Computed values

| formula | system | method | remark | ΔE_seg for the most stable segregation site, bulk Cu substitutional reference (negative = attractive) [eV] |
|---|---|---|---|---|
| Na at the Σ3 (111)[1-10] symmetric tilt grain boundary in fcc Cu | one solute atom per 0.66 nm² | DFT (PBEsol) | the same calculation in r2SCAN missed its lab check | 0.00 |
| interfacial Na in the Cu(111)/N-TiN(111) coincidence interface (N-terminated TiN) | one solute atom per 0.66 nm², matched at 4:3 surface cells, rotated by 30°, TiN strained by -2.4% and -2.4% | DFT (PBEsol) | not checked against measurements; an idealized interface, with no sites tried inside the TiN; the two sides sheared, so it depends on the coverage | -1.09 |